Calculated properties

crystal & symmetry & case & functional & result & measured \\
\hline
LiTcO4 (lithium pertechnetate) & Cmcm, No. 63 & - & r2SCAN & ρ_calc 3.58 g/cm3; energy relative to competing phases 6 meV atom⁻¹; atomization energy per atom 4.99 eV/atom & - \\
Ir4Th3Si4 & Immm, No. 71 & - & r2SCAN & ρ_calc 12.47 g/cm3; energy relative to competing phases -30 meV atom⁻¹; atomization energy per atom 7.06 eV/atom; total DOS at the Fermi energy 0.63 per eV per atom & - \\
CdMgSb4SiBr8 & Cm, No. 8 & - & r²SCAN+rVV10 & ρ_calc 4.37 g/cm3; atomization energy per atom 2.87 eV/atom & - \\
B2 ScCu & Pm-3m & - & r2SCAN & ρ_calc 5.32 g/cm3; energy relative to competing phases -36 meV atom⁻¹; atomization energy per atom 4.23 eV/atom; total DOS at the Fermi energy 0.62 per eV per atom & - \\
Ca3UO6 & P21/c & - & r2SCAN & ρ_calc 5.34 g/cm3; energy relative to competing phases 25 meV atom⁻¹; atomization energy per atom 6.27 eV/atom & - \\
Au6NiLi & Pmmm, No. 47 & - & r2SCAN & ρ_calc 16.05 g/cm3; energy relative to competing phases 64 meV atom⁻¹; atomization energy per atom 3.47 eV/atom; total DOS at the Fermi energy 0.31 per eV per atom & - \\
ZnCd15Se16S16 & R3, No. 146 & - & r2SCAN & ρ_calc 5.35 g/cm3; energy relative to competing phases 90 meV atom⁻¹; atomization energy per atom 2.64 eV/atom & - \\
SnTa2 & P4/nmm, No. 129 & - & r²SCAN+rVV10 & ρ_calc 13.91 g/cm3; atomization energy per atom 6.72 eV/atom; total DOS at the Fermi energy 0.469 per eV per atom & - \\
PbCoWTa & I4/mmm, No. 139 & - & r2SCAN & ρ_calc 13.70 g/cm3; energy relative to competing phases 121 meV atom⁻¹; atomization energy per atom 5.85 eV/atom; total DOS at the Fermi energy 0.40 per eV per atom & - \\
Mg2NBr & Pna21 & - & r2SCAN & ρ_calc 3.08 g/cm3; energy relative to competing phases 96 meV atom⁻¹; atomization energy per atom 3.51 eV/atom & - \\
Ta2SiTe2Se2 & P2_1/c, No. 14 & - & r²SCAN+rVV10 & ρ_calc 7.79 g/cm3; energy relative to competing phases 26 meV atom⁻¹; atomization energy per atom 5.13 eV/atom & - \\
Ti21Y6C26 & Fm-3m, No. 225 & - & r2SCAN & ρ_calc 5.05 g/cm3; energy relative to competing phases 185 meV atom⁻¹; atomization energy per atom 6.74 eV/atom; total DOS at the Fermi energy 0.24 per eV per atom & - \\
Y5Si4 & Pnma, No. 62 & - & r2SCAN & ρ_calc 4.40 g/cm3; energy relative to competing phases 12 meV atom⁻¹; atomization energy per atom 5.20 eV/atom; total DOS at the Fermi energy 0.70 per eV per atom & Y5Si4 (phase not stated): density 4.51 g/cm³ (X-ray) \\
Ga3NiYCa & P-4m2, No. 115 & - & r2SCAN & ρ_calc 5.39 g/cm3; energy relative to competing phases 14 meV atom⁻¹; atomization energy per atom 3.87 eV/atom; total DOS at the Fermi energy 0.52 per eV per atom & - \\
VCa6O8 & Fm-3m, No. 225 & - & r²SCAN+U & ρ_calc 3.36 g/cm3; energy relative to competing phases 28 meV atom⁻¹ & - \\
Pd2KAs2 & Pnma, No. 62 & - & r2SCAN & ρ_calc 6.23 g/cm3; atomization energy per atom 3.37 eV/atom; total DOS at the Fermi energy 0.496 per eV per atom & - \\
SmTlS2 & R-3m, No. 166 & - & r²SCAN+rVV10 & ρ_calc 6.48 g/cm3; energy relative to competing phases -17 meV atom⁻¹ & - \\
1T-niobium disulfide & - & ISPIN = 1 & r²SCAN+rVV10 & ρ_calc 4.47 g/cm3; atomization energy per atom 5.49 eV/atom; total DOS at the Fermi energy 0.64 per eV per atom & NbS2 (phase not stated): density 4.6 g/cm³, cohesive energy 5.68 eV per atom \\
Li2SnO3 & Fddd & - & r2SCAN & ρ_calc 5.02 g/cm3; energy relative to competing phases -46 meV atom⁻¹; atomization energy per atom 4.55 eV/atom & Li2SnO3 (β, C2/c): density 4.98 g/cm³ (single crystal, X-ray density, X-ray diffraction) \\
Ti2MgB6 & P6/mmm, No. 191 & - & r2SCAN & ρ_calc 3.84 g/cm3; atomization energy per atom 6.15 eV/atom; total DOS at the Fermi energy 0.089 per eV per atom & - \\
BiO2 & C2/c & - & r2SCAN & ρ_calc 9.35 g/cm3; energy relative to competing phases 48 meV atom⁻¹; atomization energy per atom 3.71 eV/atom & - \\
Pt2IrTi & P4/mmm, No. 123 & - & r2SCAN & ρ_calc 17.76 g/cm3; energy relative to competing phases 18 meV atom⁻¹; atomization energy per atom 6.65 eV/atom; total DOS at the Fermi energy 0.58 per eV per atom & - \\
Ti3Cd2B4 & Immm & - & r2SCAN & ρ_calc 6.25 g/cm3; atomization energy per atom 5.23 eV/atom; total DOS at the Fermi energy 0.299 per eV per atom & - \\
SiS2 (silicon disulfide) & Pna2_1, No. 33 & - & r²SCAN+rVV10 & ρ_calc 2.38 g/cm3; atomization energy per atom 4.38 eV/atom & SiS2 (Ibam): cohesive energy 4.21 eV per atom (heats of formation); SiS2 (orthorhombic, Ibam): density 2.02 g/cm³ \\
Be2Mg2Te3Se & C2, No. 5 & - & r²SCAN+rVV10 & ρ_calc 4.26 g/cm3; energy relative to competing phases 59 meV atom⁻¹; atomization energy per atom 3.51 eV/atom & - \\
ReMo3Si8 & Pmn2_1, No. 31 & - & r2SCAN & ρ_calc 6.93 g/cm3; energy relative to competing phases 23 meV atom⁻¹; atomization energy per atom 5.57 eV/atom; total DOS at the Fermi energy 0.14 per eV per atom & - \\
Li3Mn2SiTe6 & C2 & - & r2SCAN & ρ_calc 4.25 g/cm3; atomization energy per atom 3.07 eV/atom; total DOS at the Fermi energy 0.368 per eV per atom & - \\
Ga3K3As4O12 & I-43d, No. 220 & - & r2SCAN & ρ_calc 3.24 g/cm3; energy relative to competing phases -1 meV atom⁻¹; atomization energy per atom 4.36 eV/atom & - \\
Zr16Cu15N16S16 & R3m, No. 160 & - & r2SCAN & ρ_calc 5.75 g/cm3; energy relative to competing phases 44 meV atom⁻¹; atomization energy per atom 5.64 eV/atom; total DOS at the Fermi energy 0.08 per eV per atom & - \\
AlAu3ReSi & P4/nmm, No. 129 & - & r2SCAN & ρ_calc 14.86 g/cm3; energy relative to competing phases 9 meV atom⁻¹; atomization energy per atom 4.63 eV/atom; total DOS at the Fermi energy 0.21 per eV per atom & - \\
BeHoSi & P6_3/mmc, No. 194 & - & r2SCAN & ρ_calc 6.50 g/cm3; energy relative to competing phases -55 meV atom⁻¹; total DOS at the Fermi energy 0.42 per eV per atom & - \\
BeKP & P6_3/mmc, No. 194 & - & r2SCAN & ρ_calc 2.11 g/cm3; energy relative to competing phases 34 meV atom⁻¹; atomization energy per atom 3.25 eV/atom & - \\